DFT results

C₁₄H₁₆Ag₂F₆N₆O₈S₂ (201̄) (C2/m, #12), F-terminated, with C, 2 F, 2 O, S, 2 H, OH, O, H, 2 H, CH₂ and 3 C beneath, from the bulk band edges by r2SCAN+rVV10 → ionization potential 5.93 eV
BaNiF₆ (R3̄m, #166) by r2SCAN+U → energy above hull (E_hull) 0.0 meV/atom, density 4.78 g cm⁻³
Cu₆Zn₃Sn₃Se₄S₈ (Cm, #8), S vacancy, under growth conditions most conducive to the defect, on the 2a site at (0.03, 0, 0.08) by r2SCAN with HSE06 band edges (remark: further charges may be stable) → formation energy ΔE_f with the Fermi level at the center of the bandgap 1.20 eV
LiNb₃O₈ (Cmcm, #63), electron self-trapping by r²SCAN → E_ST 0.01 eV, E_c − E_t 0.76 eV, structural distortion energy ΔE_dist 0.75 eV
In₂TeSe₄ (I4/m, #87), F-for-Se substitution, under the most favorable growth conditions for the defect by r2SCAN+rVV10 with HSE06 band edges → formation energy ΔE_f with the Fermi level at the center of the bandgap 1.24 eV
LaMnN₂ (100) (Pmmn, #59), LaMnN₂-terminated, with LaMnN₂ beneath, from the bulk band edges by HSE → electron affinity 2.15 eV
Ca₃Cu₂Zn₂As₄ (P3̄m1, #164), Al-for-Zn substitution, under the most favorable growth conditions for the defect by r2SCAN with HSE06 band edges → formation energy ΔE_f with the Fermi level at the center of the bandgap 0.81 eV
ordered Zr₀.₇₅Ti₀.₂₅Zn₂ (011̄2) (R3m, #160), terminated by 6 Zn, with 2 Zr beneath by r²SCAN → E_vac − E_F 4.64 eV
monoclinic ZrO2 (P21/c), La on Zr's site next to interstitial F by HSE (remark: F_i can rearrange into a lower defect) → binding energy of the complex (La_{Zr}⁻¹ + Fᵢ⁻¹ -> (La_{Zr}-Fᵢ)⁻², > 0 is attractive) 0.49 eV
CsTmZnSe₃ (Cmcm, #63), Mg-for-Tm substitution, under the most favorable growth conditions for the defect by r2SCAN+rVV10 with HSE06 band edges (remark: further charges may be stable) → energy of formation for net charge +1 with the electron chemical potential at the VBM 0.64 eV, energy of formation for net charge 0 with the electron chemical potential at the VBM 0.52 eV, energy of formation for net charge -1 with the electron chemical potential at the VBM 1.16 eV
Ag₂CdSiSe₄ (I4̄2m, #121), Ag vacancy by r2SCAN+rVV10 with HSE06 band edges → acceptor ionization energy (-1/0) 0.10 eV, (-1/0) thermodynamic transition level below the conduction band edge 1.30 eV
ZrSiO₄ (I4₁/amd, #141), F-for-O substitution, under the most favorable growth conditions for the defect by r2SCAN with HSE06 band edges → energy of formation for net charge +1 with the electron chemical potential at the VBM -3.30 eV, energy of formation for net charge 0 with the electron chemical potential at the VBM 1.97 eV, energy of formation for net charge -1 with the electron chemical potential at the VBM 7.49 eV
η-Mn₃N₂ by r²SCAN → net spin moment 0.00 μB/atom
theta-CuAl₂, dilute Si dopant by r²SCAN (remark: it replaces Cu; with a chemical potential of -0.48 eV for the replaced atom) → solution enthalpy referenced to the pure solute element 0.47 eV
WZ GaAs (101̄0), GaAs-terminated, with GaAs beneath by r²SCAN → direction-averaged surface stress (tensile positive) 0.5 N/m
Zn2TiO4 (P4322), Li on Zn's site, site 4a at 0 0.24 0 by DD-RSH-CAM (remark: further charges may be stable) → (-1/+1) thermodynamic transition level above the valence band edge 0.97 eV, (-1/+1) thermodynamic transition level below the conduction band edge 4.65 eV